Simulation summary

Within PBEsol on rescaled r²SCAN geometries, the hydrogen interstitial (H_i) in NiSi2 (space group Fm-3m) (under 1 bar of H2, if no compound forms) (remark: not checked against measurements) is found to have a log10 of the hydrogen solubility (atoms per host atom) at 100 °C of -20.5, a log10 of the hydrogen solubility (atoms per host atom) at 400 °C of -13.0 and a log10 of the hydrogen solubility (atoms per host atom) at 800 °C of -9.2.